r2SCAN meta-GGA run on c-boron nitride, cobalt diffusing interstitially, path: the lowest for long-range travel, charge +1 (remark: a rival form or path lies close; it may have changed its form; not checked against measurements) finished: diffusion barrier with -2% equibiaxial strain applied in the (001) plane (most favourable orientation) = 1.568 eV